Computed values

According to PBEsol on rescaled r²SCAN geometries, a self-supporting film (orientation (100), thickness 1.16 nm) of iridium (Ir) in Fm-3m (6 monolayers) (remark: not checked against measurements) has an energy per atom relative to the bulk crystal at 0 K of 0.501 eV per atom and an energy relative to bulk, normalised to the nominal surface area (T = 0 K) of 3.28 J m-2.
At the r²SCAN+SOC level, calcium nickel nitride (CaNiN) in P4_2/mmc (remark: not checked against measurements) shows an areal ballistic conductance for transport normal to the (001) plane of 0.0611 ×10¹⁵ S/m², an areal ballistic conductance for transport normal to the (100) plane of 0.600 ×10¹⁵ S/m², an areal ballistic conductance for transport normal to the (110) plane of 0.736 ×10¹⁵ S/m², an areal ballistic conductance for transport normal to the (101) plane of 0.538 ×10¹⁵ S/m², an areal ballistic conductance for transport normal to the (111) plane of 0.694 ×10¹⁵ S/m² and a direction-averaged specific Sharvin conductance of 0.536 ×10¹⁵ S/m².
According to r²SCAN+rVV10, initially clean Al(100) after adsorption of 3.1 Cl atoms per nm² (periodic surface cell, 1.27 nm² in area) (remark: a rebuilt layer, which a real surface needn't reach) has an average Bader charge before modification on lifted surface Al bonded to 1 added Cl of 0.00 e, an Al–Al distance prior to modification, averaged over the intact back bonds of a lifted surface Al that ends up bound to 1 added Cl of 2.820 Å and an average length of the intact Al–Al back bonds after surface modification, for a lifted surface Al bonded to 1 added Cl of 2.649 Å.
According to rev-vdW-DF2, C2H6 adsorbate on NbSi2(10-12), Si-terminated has a ΔE_ZPE upon adsorption of 0.01 eV, a q_Bader(ads) of -0.03 e, a work function shift on adsorption at 1 adsorbate per 1.53 nm² of -0.05 eV and a highest harmonic vibrational frequency of the adsorbate of 3005 1/cm.
At the r²SCAN on r²SCAN+rVV10 geometries level, a surface Zn atom (bonded to 3 O, and to N of the adsorbate; 1.6 Å below the adsorbate-free surface's top heavy atom) beside reacted trisilylamine (split into H8NSi3 (on O and Zn) and H (on Ga)) on bare amorphous InGaZnO4 (coverage 0.86 per nm²) (remark: one small patch, and a learned potential made the glass; other products may be lower) shows a Bader atomic charge q(Zn) in the electronic ground state of 1.27 e and a final-state partial charge on Zn from Bader analysis, including the charge of the core hole of 1.86 e.
According to ωB97M(2)//PBE0-D3(BJ), the gas-phase reaction BCl(OiPr)2 → B(OiPr)2 + Cl (remark: not checked against measurements) has a BDE at 298 K of 516.3 kJ mol⁻¹.
At the PBEsol at r²SCAN's lattice level, the As_N–P_N pair in wurtzite gallium nitride (charge +2, C1 symmetry, local vibrational mode: the 2nd highest of 2, in a phonon gap) (remark: its lab check passed, but had no case like this) shows a harmonic frequency of 436 1/cm.
According to optB88-vdW//rev-vdW-DF2, the dissociation of adsorbed Sc(C2H5)Cl2 into adsorbed Sc(C2H4)Cl2 and H on the Al/Sc-terminated Al3Sc(111) surface (remark: the same calculation in rev-vdW-DF2 missed its lab check; the barrier may be too low, as DFT didn't follow the whole path) has an E_a from the adsorbed reactant of 0.81 eV.
According to scalar-relativistic LDA, a two-atom system of uncharged V and Kr in free space (energies in the center-of-mass system, collision at zero impact parameter, lowest state found) (remark: not checked against measurements) has a distance of closest approach r_0 at E = 1000 eV of 0.557 Å and a distance of closest approach r_0 at E = 3000 eV of 0.3867 Å.
According to ωB97M-V/SMD//B3LYP-D4, the aqueous cleavage of the Si-N bond of Si(OH)3-NH2 (a cluster model of silicon nitride) by NH2OH (by its O) (3 extra explicit H2O, [etchant] = 1 M, associative alternative to the lowest pathway found) (remark: this method missed its lab check; ωB97M-V's Si-N barriers are far below those from measured etch rates) has a largest free energy barrier at 25 °C measured from the reactants or any preceding minimum of 61.4 kJ mol⁻¹.
According to ωB97M-V/SMD//B3LYP-D4, the intermediate in the aqueous cleavage of the Ga-As bond of Ga(OH)2(H2O)-AsH2 (a cluster model of GaAs) by water (4 further explicit waters, in pure water, hydrolysis; at this point: with the bond whole and no new group other than water on the metal) has a Ga-As WBO (bond to leaving group) of 0.69, a central Ga atomic charge (IAO) of 1.20 e and an IAO atomic charge on the departing As atom of 0.41 e.
At the CCSD(T)//ωB97X-D3(BJ) level, gaseous GaO2 (name: gallium dioxide) shows an EA (adiabatic) of 4.09 eV.
According to RPBE + a Boltzmann size-effect model, MgPd5P in P4/mmm (monocrystalline, zero surface specularity, mean over crystallographic orientations) (remark: not checked against measurements; its bulk resistivity comes from a calculation that missed its lab check) has a ρ(295 K) of a square wire, w = h = 5 nm of 53.7 μΩ cm, a ρ(295 K) of a square wire, w = h = 10 nm of 33.1 μΩ cm, a ρ(295 K) of a square wire, w = h = 20 nm of 22.6 μΩ cm and a ρ(295 K) of a square wire, w = h = 50 nm of 16.3 μΩ cm.
According to ωB97M-V/SMD//B3LYP-D4, the first transition state of Y-O bond breaking in the wet etching of Y2O3 by aqueous HF2⁻ (cluster model Y(OH)2(H2O)-OY(OH)2(H2O)) (3 further explicit waters, etchant at 1 mol/L, a path on which the metal first binds the new group; at this point: Y-F forms) has an Y-O WBO (bond to leaving group) of 0.52, a central Y atomic charge (IAO) of 1.54 e, an IAO atomic charge on the departing O atom of -0.85 e and an Y-F Wiberg bond order (forming bond) of 0.09.
At the HSE06+D3(BJ)//r²SCAN+rVV10 level, a 4-atom Rh cluster on α-cristobalite SiO2(101) with 2.4 OSiMe3 and 2.4 OH per nm² (lowest form found, unreacted with the surface) (remark: the same calculation in r2SCAN+rVV10 missed its lab check; an atom lies within the surface; may include a change of the surface itself; rests on an intact structure that is metastable against reacting with the surface) shows an energy gain per atom on clustering of isolated adatoms (positive if clustering is favorable) of 0.89 eV.
According to ωB97M-V/SMD//B3LYP-D4 with no outer waters, [TeCl(OH)3(H2O)2](aq) (distorted octahedral, S = 0) has an orbital energy of the HOMO of -9.665 eV, an E(LUMO) (may correspond to a diffuse state) of 0.458 eV, an implicit solvation energy of -150.6 kJ mol⁻¹ and a molecular electric dipole moment of 12.05 D.